Simulation summary

CaPd2Al (space group R-3m, #166) by DFT (r2SCAN) => interband ε2 (0.5 eV) 25, interband ε2 (0.75 eV) 10, interband ε2 (1 eV) 4.4, interband ε2 (1.25 eV) 3.0, interband ε2 (1.5 eV) 2.5, interband ε2 (2 eV) 2.9
Ba2Au4Zn3In (space group P-4m2, #115) by DFT (r2SCAN) => interband ε2 (3 eV) 6.0, interband ε2 (5 eV) 5.4
Zr3N2 (space group R-3c) by DFT (r2SCAN) => interband ε2 (0.5 eV) 56, interband ε2 (0.75 eV) 40, interband ε2 (1 eV) 29, interband ε2 (1.25 eV) 23, interband ε2 (1.5 eV) 16, interband ε2 (2 eV) 12
Sr2CaPt7Si2 (space group R-3m, #166) by DFT (r2SCAN) => interband ε2 (0.5 eV) 56, interband ε2 (0.75 eV) 46, interband ε2 (1 eV) 36, interband ε2 (1.25 eV) 36, interband ε2 (1.5 eV) 25, interband ε2 (2 eV) 11
Sr2Pd5P2 (space group P4/mmm, #123) by DFT (r2SCAN) => interband ε2 (0.5 eV) 53, interband ε2 (0.75 eV) 39, interband ε2 (1 eV) 33, interband ε2 (1.25 eV) 24, interband ε2 (1.5 eV) 22, interband ε2 (2 eV) 17
SrRh2Sn2 (space group P4/nmm, #129) by DFT (r2SCAN) => interband ε2 (0.5 eV) 99, interband ε2 (0.75 eV) 50, interband ε2 (1 eV) 38, interband ε2 (1.25 eV) 29, interband ε2 (1.5 eV) 19, interband ε2 (2 eV) 12
Hf2IrCu (space group P4/mmm, #123) by DFT (r2SCAN) => interband ε2 (0.5 eV) 35, interband ε2 (0.75 eV) 34, interband ε2 (1 eV) 33, interband ε2 (1.25 eV) 35, interband ε2 (1.5 eV) 28, interband ε2 (2 eV) 18
Fe4Co2GeSi (space group P-4m2, #115) by DFT (r2SCAN) => interband ε2 (3 eV) 14, interband ε2 (5 eV) 6.5
Ca3GaAlSn2 (space group Imm2) by DFT (r2SCAN) => interband ε2 (3 eV) 14, interband ε2 (5 eV) 5.8
Ti4GaSbN2 (space group P-6m2, #187) by DFT (r2SCAN) => interband ε2 (3 eV) 11, interband ε2 (5 eV) 11
Fe2NiPt3 (space group Cmmm) by DFT (r2SCAN) => interband ε2 (0.5 eV) 34, interband ε2 (0.75 eV) 33, interband ε2 (1 eV) 32, interband ε2 (1.25 eV) 35, interband ε2 (1.5 eV) 30, interband ε2 (2 eV) 29
Sr2InTeO6 (space group P21/c) by DFT (r2SCAN) => interband ε2 (3 eV) 0.63, interband ε2 (5 eV) 0.42
Fe2NiIr (space group I4/mmm, #139) by DFT (r2SCAN) => interband ε2 (0.5 eV) 20, interband ε2 (0.75 eV) 39, interband ε2 (1 eV) 52, interband ε2 (1.25 eV) 43, interband ε2 (1.5 eV) 39, interband ε2 (2 eV) 48
La7Sb (space group Fm-3m, #225) by DFT (r2SCAN) => interband ε2 (0.5 eV) 169, interband ε2 (0.75 eV) 106, interband ε2 (1 eV) 63, interband ε2 (1.25 eV) 35, interband ε2 (1.5 eV) 26, interband ε2 (2 eV) 18
Au4InBi (space group F-43m, #216) by DFT (r2SCAN) => interband ε2 (3 eV) 16, interband ε2 (5 eV) 6.4
ruthenium (Ru) by DFT (r2SCAN) => interband ε2 (0.5 eV) 24, interband ε2 (0.75 eV) 27, interband ε2 (1 eV) 43, interband ε2 (1.25 eV) 29, interband ε2 (1.5 eV) 35, interband ε2 (2 eV) 58
Ag4Al3 (space group P-1, #2) by DFT (r2SCAN) => interband ε2 (0.5 eV) 61, interband ε2 (0.75 eV) 58, interband ε2 (1 eV) 46, interband ε2 (1.25 eV) 37, interband ε2 (1.5 eV) 32, interband ε2 (2 eV) 20
Ti5GeSb3 (space group P63/mcm, #193) by DFT (r2SCAN) => interband ε2 (0.5 eV) 68, interband ε2 (0.75 eV) 57, interband ε2 (1 eV) 46, interband ε2 (1.25 eV) 30, interband ε2 (1.5 eV) 21, interband ε2 (2 eV) 16
HoPdTl (space group P-62m, #189) by DFT (r2SCAN) => interband ε2 (3 eV) 17, interband ε2 (5 eV) 6.5
ScTaNb2C4 (space group P2/m, #10) by DFT (r2SCAN) => interband ε2 (0.5 eV) 63, interband ε2 (0.75 eV) 20, interband ε2 (1 eV) 12, interband ε2 (1.25 eV) 9.2, interband ε2 (1.5 eV) 7.6, interband ε2 (2 eV) 7.6
Ag5Au (space group Amm2, #38) by DFT (r2SCAN) => interband ε2 (3 eV) 2.3, interband ε2 (5 eV) 3.9
Y5Ni6 (space group Cmmm, #65) by DFT (r2SCAN) => interband ε2 (0.5 eV) 55, interband ε2 (0.75 eV) 37, interband ε2 (1 eV) 34, interband ε2 (1.25 eV) 31, interband ε2 (1.5 eV) 28, interband ε2 (2 eV) 22
TaNb6In (space group Pm-3, #200) by DFT (r2SCAN) => interband ε2 (0.5 eV) 153, interband ε2 (0.75 eV) 92, interband ε2 (1 eV) 62, interband ε2 (1.25 eV) 51, interband ε2 (1.5 eV) 39, interband ε2 (2 eV) 28
MgRuGa (space group Pmmm, #47) by DFT (r2SCAN) => interband ε2 (0.5 eV) 25, interband ε2 (0.75 eV) 22, interband ε2 (1 eV) 16, interband ε2 (1.25 eV) 10, interband ε2 (1.5 eV) 13, interband ε2 (2 eV) 8.4
PtSb (space group P21/m, #11) by DFT (r2SCAN) => interband ε2 (0.5 eV) 48, interband ε2 (0.75 eV) 38, interband ε2 (1 eV) 32, interband ε2 (1.25 eV) 26, interband ε2 (1.5 eV) 23, interband ε2 (2 eV) 21
SrY3Pt8 (space group P3m1, #156) by DFT (r2SCAN) => interband ε2 (0.5 eV) 65, interband ε2 (0.75 eV) 58, interband ε2 (1 eV) 39, interband ε2 (1.25 eV) 34, interband ε2 (1.5 eV) 27, interband ε2 (2 eV) 20
SrCaBi (space group P4/nmm, #129) by r2SCAN+rVV10 => interband ε2 (3 eV) 16, interband ε2 (5 eV) 4.8
MgNi2PdN (space group P4/mmm) by DFT (r2SCAN) => interband ε2 (0.5 eV) 24, interband ε2 (0.75 eV) 23, interband ε2 (1 eV) 23, interband ε2 (1.25 eV) 19, interband ε2 (1.5 eV) 26, interband ε2 (2 eV) 14
Sr2Pd2Sn (space group Fdd2, #43) by DFT (r2SCAN) => interband ε2 (0.5 eV) 39, interband ε2 (0.75 eV) 37, interband ε2 (1 eV) 48, interband ε2 (1.25 eV) 34, interband ε2 (1.5 eV) 27, interband ε2 (2 eV) 14
PtAg2 (space group P-3m1, #164) by DFT (r2SCAN) => interband ε2 (0.5 eV) 40, interband ε2 (0.75 eV) 39, interband ε2 (1 eV) 36, interband ε2 (1.25 eV) 17, interband ε2 (1.5 eV) 12, interband ε2 (2 eV) 11
Zr2Ru5SiB2 (space group P4/mbm, #127) by DFT (r2SCAN) => interband ε2 (0.5 eV) 35, interband ε2 (0.75 eV) 24, interband ε2 (1 eV) 20, interband ε2 (1.25 eV) 12, interband ε2 (1.5 eV) 14, interband ε2 (2 eV) 21
Zn4TlP3 (space group R-3m, #166) by DFT (r2SCAN) => interband ε2 (0.5 eV) 0.69, interband ε2 (0.75 eV) 0.30, interband ε2 (1 eV) 0.48, interband ε2 (1.25 eV) 0.94, interband ε2 (1.5 eV) 1.6, interband ε2 (2 eV) 3.1